Calculated properties

ωB97M-V//ωB97X-D3(BJ) gives removal of one neutral chlorine atom from gaseous SiClI₃⁻ to leave SiI₃⁻ (remark: not checked against measurements) a dissociation energy at 0 K of 2.68 eV.
ωB97M-V//ωB97X-D3(BJ) predicts that the gas-phase dissociation ZnMeI⁺ → ZnMe + I⁺ (remark: not checked against measurements) has a dissociation energy at 0 K of 4.48 eV.